Computed values

r2SCAN+rVV10 run on KTlTcCl6 (P-31c) finished: effective mass of electrons = 14.00 m₀
r2SCAN+rVV10 run on C5H14AsF3O2P2 (P-1) finished: 45 component of the elastic stiffness tensor in Voigt notation = 1.5 GPa, 46 component of the elastic stiffness tensor in Voigt notation = -1.3 GPa, 56 component of the elastic stiffness tensor in Voigt notation = 0.7 GPa